Task: estimate the DFT-r2SCAN result for TaAl3 (tantalum trialuminide) in No. 139 (D0₂₂ structure, equibiaxial tensile loading of the (001) plane, plane normal stress-free).
Answer: normal stress σ along the in-plane [100] direction at the highest point of the stress-strain curve (σ > 0 in tension) 23.3 GPa, tension-positive in-plane direct stress at right angles to [100] at the highest stress reached 23.3 GPa, shortest interatomic distance d(Ta–Al) at the highest stress for pairs that were neighbours before straining 2.94 Å, longest Ta-Al distance at maximum stress among pairs that are neighbours in the undeformed lattice 3.09 Å, minimum Al–Al distance at maximum stress among atoms that are neighbors in the unstrained crystal 2.94 Å and d_max(Al–Al) at peak stress over the neighbour pairs of the undeformed lattice 3.09 Å

Q: What does DFT-r2SCAN give for InAs (indium arsenide) in No. 216 (one-dimensional strain normal to (111), laterally clamped)?
A: The normal stress σ along the in-plane [1-10] direction at the highest point of the stress-strain curve (σ > 0 in tension) is 2.15 GPa, the tension-positive in-plane direct stress at right angles to [1-10] at the highest stress reached is 2.15 GPa, the shortest interatomic distance d(In–As) at the highest stress for pairs that were neighbours before straining is 2.7 Å and the longest In-As distance at maximum stress among pairs that are neighbours in the undeformed lattice is 3.02 Å.